Simulation summary

We ran HSE06 on r2SCAN geometries on a Ga atom (bonded to 4 O; 3.24 Å from the defect) at an O vacancy holding two H (charge 0; as two H on metals; the missing O was bonded to 2 In and 1 Ga; nearest metals Ga at 1.8 Å, In at 2.3 Å, In at 2.4 Å, Ga at 3.2 Å and Ga at 3.4 Å) in low-density amorphous InGaZnO$_{4}$ (5.24 g/cm³) (remark: such values missed their lab check; a learned potential made the glass) and found that its nuclear quadrupole coupling constant C_Q of ⁷¹Ga is -16.6 MHz.